amorphous InGaZnO4 quenched at 3 K/ps, Zn atom (bonded to 4 O; 3.17 Å from the defect) at an O vacancy holding one H (charge +1; as H on metal; the missing O was bonded to 1 In, 1 Ga and 2 Zn; nearest metals Zn at 1.7 Å, Zn at 1.8 Å, Ga at 2.1 Å, In at 3.0 Å and Zn at 3.2 Å) by r2SCAN (remark: not checked against measurements; a learned potential made the glass; includes a lasting rearrangement of the glass; without the cell's charged background, about 0.2 eV higher per unit of positive charge; with the core hole its sign may differ) => initial-state Zn 1s core-level shift (CLS) from the mean Zn binding energy in the defect-free film 0.86 eV, Zn 1s binding energy shift without final-state effects, relative to the same atom in the absence of the defect 0.67 eV